Formula, Functional, r_Sn–I (new bond in product 1) [Å], BO_Mayer(Sn–I) of the new bond in product 1, First product's Hirshfeld charge on tin [e], Distance between the newly bonded H and Cl atoms in the second product [Å], Mayer bond index for the H-Cl bond formed in the second product
the gas-phase protolysis SnCl2I2 + HI → SnClI3 + HCl, ωB97X-D3(BJ), 2.61, 1.09, 0.35, 1.28, 0.99